Simulation summary

[ωB97X-D3(BJ)] gaseous ZrH2Cl2⁻, doublet, anion of: dichlorodihydridozirconium: centre-to-ligand Zr–H distance = 1.898 Å, centre-to-ligand Zr–Cl distance = 2.436 Å, angle between two Zr–Cl bonds = 131 degrees, Cl–Zr–H valence angle = 103 degrees, angle between two Zr–H bonds = 115 degrees